Task: estimate the PBEsol+U result for VMoO5 (space group P4/n).
Answer: frequency of the strongest IR mode 826 cm^-1, integrated molar absorption coefficient of the strongest IR band 4251 km/mol, total IR intensity 7128 km/mol and maximum polar-mode LO frequency ωLO 1015 cm^-1

Q: What does r2SCAN meta-GGA give for HfZr2Ni4Sb4 (space group I-42m, tetragonal)?
A: The static εr is 21.6.

Q: What does r2SCAN meta-GGA give for CuAlF6 (space group R-3)?
A: The √⟨u_c²⟩ of Cu at 298 K is 0.060 Å, the square root of the mean-square displacement (MSD) of Cu along an axis normal to c at 298 K is 0.062 Å, the √⟨u_c²⟩ of Al at 298 K is 0.063 Å, the square root of the mean-square displacement (MSD) of Al along an axis normal to c at 298 K is 0.066 Å, the √⟨u_c²⟩ of F at 298 K is 0.090 Å and the square root of the mean-square displacement (MSD) of F along an axis normal to c at 298 K is 0.086 Å.

Q: What does r2SCAN+rVV10 give for SrAl2Te4 (space group I422)?
A: The average on-site force constant of Sr is 40 N/m, the average on-site force constant of Al is 136 N/m and the average on-site force constant of Te is 99 N/m.

Q: What does PBEsol+U give for V3O4F2 (space group Pmn21, orthorhombic) (remark: signs depend on the cell's orientation)?
A: The piezoelectric coefficient e15 is -0.26 C/m², the piezoelectric coefficient e24 is -0.12 C/m², the piezoelectric coefficient e31 is 0.29 C/m², the piezoelectric coefficient e32 is 0.05 C/m² and the piezoelectric coefficient e33 is -0.10 C/m².

Task: estimate the r2SCAN meta-GGA result for Cs2NaAu3(CN)6 (space group P63/mmc, hexagonal).
Answer: frequency of the strongest IR mode 2198 cm^-1, integrated molar absorption coefficient of the strongest IR band 1030 km/mol, total IR intensity 1814 km/mol and maximum polar-mode LO frequency ωLO 2215 cm^-1

Task: estimate the r2SCAN meta-GGA result for rhombohedral NdOF (temperature: 600 K).
Answer: κph 3.9 W m⁻¹ K⁻¹, lattice thermal conductivity κl in the absence of isotopic disorder 3.9 W m⁻¹ K⁻¹, κ_lat (grain size 100 nm) 3.0 W m⁻¹ K⁻¹, phonon thermal diffusivity 1.5 mm²/s, ρc_v 2.65 MJ/(m³ K) and mode-heat-capacity-weighted average anharmonic linewidth as a percentage of frequency 4.8

Q: What does r2SCAN meta-GGA give for La2Co2AlC (space group Immm, orthorhombic)?
A: The phonon cutoff frequency is 839 cm^-1, the phonon band centre is 222 cm^-1, the θD (from mean phonon frequency) is 426 K, the width of the largest phonon bandgap is 338 cm^-1, the zero-point vibrational energy (ZPVE) is 41.3 meV/atom and the specific heat capacity at constant volume cV (T = 298 K) is 0.304 J/g·K.

Q: What does r2SCAN and r2SCAN+rVV10 give for Ge2P2S6 (space group Pc, monoclinic) (remark: signs depend on the cell's orientation)?
A: The electro-optic tensor element r21 is -10.7 pm/V, the electro-optic tensor element r11 is -7.46 pm/V, the electro-optic tensor element r62 is -3.51 pm/V, the electro-optic tensor element r33 is -3.26 pm/V, the electro-optic tensor element r23 is 2.33 pm/V and the electro-optic tensor element r51 is -1.84 pm/V.

Q: What does r2SCAN meta-GGA give for beta-K2SO4-type Cs2SeO4 (space group Pnma, orthorhombic) (remark: without LO-TO splitting)?
A: The ω_max(Γ) is 878 cm^-1.

Task: estimate the r2SCAN with spin–orbit coupling result for holes in RbLuS2 (space group R-3m, rhombohedral).
Answer: S at carrier concentration 1e+18 cm⁻³ and T = 300 K 503 uV/K, S at carrier concentration 1e+19 cm⁻³ and T = 300 K 311 uV/K, S at carrier concentration 1e+20 cm⁻³ and T = 300 K 156 uV/K and S at carrier concentration 1e+21 cm⁻³ and T = 300 K 45 uV/K

Task: estimate the r2SCAN meta-GGA result for Ag2B2Se3S (space group C2, monoclinic).
Answer: phonon cutoff frequency 665 cm^-1, frequency of the highest longitudinal optical (LO) mode at the Γ point 647 cm^-1, phonon band centre 249 cm^-1, θD (from mean phonon frequency) 478 K, width of the largest phonon bandgap 109 cm^-1 and zero-point vibrational energy (ZPVE) 46.4 meV/atom

Task: estimate the r2SCAN with spin–orbit coupling result for electrons in PbHfS3 (space group Pnma).
Answer: S at carrier concentration 1e+18 cm⁻³ and T = 900 K -709 uV/K, S at carrier concentration 1e+19 cm⁻³ and T = 900 K -511 uV/K, S at carrier concentration 1e+20 cm⁻³ and T = 900 K -314 uV/K and S at carrier concentration 1e+21 cm⁻³ and T = 900 K -124 uV/K

Task: estimate the r2SCAN+U and HSE06 result for LiCeO2 (space group P21/c).
Answer: frequency of the strongest IR mode 240 cm^-1, integrated molar absorption coefficient of the strongest IR band 849 km/mol, total IR intensity 3256 km/mol and maximum polar-mode LO frequency ωLO 665 cm^-1

Task: estimate the r2SCAN meta-GGA result for Bi6ZrO8(PO4)2 (space group C2, monoclinic) (remark: signs depend on the cell's orientation).
Answer: electronic term of the EO tensor element r43 0.09 pm/V, electronic term of the EO tensor element r61 0.17 pm/V, electronic term of the EO tensor element r32 0.09 pm/V, electronic term of the EO tensor element r12 0.18 pm/V, electronic term of the EO tensor element r22 0.26 pm/V and electronic term of the EO tensor element r52 -0.01 pm/V

Q: What does r2SCAN meta-GGA give for MgZr2N (space group R-3m, rhombohedral)?
A: The Mg RMS displacement per axis at 0 K is 0.061 Å, the Zr RMS displacement per axis at 0 K is 0.035 Å and the N RMS displacement per axis at 0 K is 0.054 Å.

Q: What does HSE06 hybrid DFT give for CsSi(P2O7)F (space group P21)?
A: The optical dielectric constant is 2.32, the refractive index (RI) is 1.52, the birefringence is 0.016, the reflectance R (hν < Eg) is 0.043 and the electronic polarizability is 12.7 Å³ per formula unit.

Task: estimate the r2SCAN with spin–orbit coupling result for BaZn2Sb2 (space group Pnma, orthorhombic) (remark: The undoped crystal's own electrons and holes change the coefficient by 10 μV/K or more up to 10¹⁹ per cm³ at 300 K, up to 10²⁰ at 600 K and up to 10²⁰ at 900 K, and the second set's often at heavier doping and lower temperature too. Those values, of which some even have their sign reversed, hang on the overlap, and on giving electrons and holes the same relaxation time. r2SCAN can close a real gap. HSE06 gives these bands a gap of 0.05 eV).
Answer: undoped Seebeck coefficient at 300 K -46 uV/K, undoped Seebeck coefficient at 600 K -56 uV/K and undoped Seebeck coefficient at 900 K -56 uV/K

Task: estimate the HSE06 with spin–orbit coupling result for electrons in Ag2CdGeS4 (space group I-42m).
Answer: S at carrier concentration 1e+18 cm⁻³ and T = 900 K -427 uV/K, S at carrier concentration 1e+19 cm⁻³ and T = 900 K -236 uV/K and S at carrier concentration 1e+20 cm⁻³ and T = 900 K -88 uV/K

Q: What does r2SCAN+U give for SrNiO3 (space group P63mc)?
A: The nearest-neighbour bond length d(Ni–O) is 1.86 Å and the nearest-neighbour bond length d(Sr–O) is 2.68 Å.

Q: What does r2SCAN meta-GGA give for C40 NbGe2 (temperature: 300 K) (remark: metallic, and in good metals electrons carry most of the heat; the lattice part leaves out scattering by electrons, so may be too high)?
A: The electronic contribution to the thermal conductivity at 300 K (Wiedemann–Franz law) is 13 W m⁻¹ K⁻¹, the lattice thermal conductivity along the a axis is 8.3 W m⁻¹ K⁻¹, the lattice thermal conductivity along [010] is 8.3 W m⁻¹ K⁻¹ and the c-axis phonon thermal conductivity kph is 13 W m⁻¹ K⁻¹.
Experimentally, it has a thermal conductivity of 0.31 W/(cm K).

Task: estimate the r2SCAN meta-GGA result for Rb2SnO2 (space group P212121, orthorhombic) (remark: signs depend on the cell's orientation).
Answer: electronic term of the EO tensor element r63 -0.58 pm/V, electronic term of the EO tensor element r41 -0.59 pm/V and electronic term of the EO tensor element r52 -0.60 pm/V

Task: estimate the r2SCAN meta-GGA result for BaSn(AsO4)2 (space group C2/m, monoclinic).
Answer: optical dielectric constant 3.05, ionic permittivity 9.34, refractive index (RI) 1.75, birefringence 0.034, reflectance R (hν < Eg) 0.074 and electronic polarizability 17.7 Å³ per formula unit

Q: What does HSE06 with spin–orbit coupling give for MoTe2 (space group P-6m2, hexagonal)?
A: The carrier concentration n = p in the undoped material at 600 K is 9.2e+14 cm⁻³ and the carrier concentration n = p in the undoped material at 900 K is 1.1e+17 cm⁻³.

Q: What does r2SCAN meta-GGA give for Zn3WN4 (space group I-42m, tetragonal)?
A: The nearest-neighbour bond length d(W–N) is 1.87 Å and the nearest-neighbour bond length d(Zn–N) is 2.03 Å.

Task: estimate the r2SCAN meta-GGA result for MoSi2-type Ti2Pd (space group I4/mmm) (at 600 K) (remark: metallic, and in good metals electrons carry most of the heat; by r2SCAN, their part is 47 W/(m K) at 300 K; the lattice part leaves out scattering by electrons, so may be too high).
Answer: lattice thermal conductivity along the a axis 5.0 W m⁻¹ K⁻¹, lattice thermal conductivity along [010] 5.0 W m⁻¹ K⁻¹ and c-axis phonon thermal conductivity kph 4.1 W m⁻¹ K⁻¹

Q: What does r2SCAN with spin–orbit coupling give for SrIn2 (space group P63/mmc, hexagonal) (remark: The undoped crystal's own electrons and holes change the coefficient by 10 μV/K or more up to 10²⁰ per cm³ at 300 K, up to 10²⁰ at 600 K and up to 10²⁰ at 900 K, and the second set's often at heavier doping and lower temperature too. Those values, of which some even have their sign reversed, hang on the overlap, and on giving electrons and holes the same relaxation time. r2SCAN can close a real gap. HSE06 gives these bands no gap)?
A: The intrinsic electrical conductivity in the a direction divided by the relaxation time at 300 K is 61 ×10¹⁸ per Ω m s, the intrinsic electrical conductivity in the a direction divided by the relaxation time at 600 K is 64 ×10¹⁸ per Ω m s, the intrinsic electrical conductivity in the a direction divided by the relaxation time at 900 K is 70 ×10¹⁸ per Ω m s, the intrinsic electrical conductivity in the c direction divided by the relaxation time at 300 K is 23 ×10¹⁸ per Ω m s, the intrinsic electrical conductivity in the c direction divided by the relaxation time at 600 K is 26 ×10¹⁸ per Ω m s and the intrinsic electrical conductivity in the c direction divided by the relaxation time at 900 K is 31 ×10¹⁸ per Ω m s.

Task: estimate the HSE06 with spin–orbit coupling result for Cs2SnAs2 (space group Ibam, orthorhombic).
Answer: undoped Seebeck coefficient at 900 K -452 uV/K

Q: What does r2SCAN and r2SCAN+rVV10 give for Sr4SbAsO (space group I4mm, tetragonal) (remark: signs depend on the cell's orientation)?
A: The r13^ion is 1.20 pm/V, the r33^ion is -0.65 pm/V and the r51^ion is 0.71 pm/V.

Q: What does r2SCAN+U give for ilmenite-type MnGeO3?
A: The sum of the 0 K compliance matrix elements S11 and S12 is 2.46 1/TPa, the compliance coefficient S13 (0 K) is -0.96 1/TPa and the compliance coefficient S33 (0 K) is 4.64 1/TPa.

Task: estimate the DFT (PBEsol) result for La9In3N2 (space group P-3m1).
Answer: ρ(300 K) 61.0 μΩ-cm

Task: estimate the r2SCAN with spin–orbit coupling result for electron carriers in fluor-topaz (Al2SiO4F2).
Answer: maximum S²σ/τ at 300 K 2.8 ×10¹⁰ W/(m K² s), maximum S²σ/τ at 600 K 7.8 ×10¹⁰ W/(m K² s) and maximum S²σ/τ at 900 K 14 ×10¹⁰ W/(m K² s)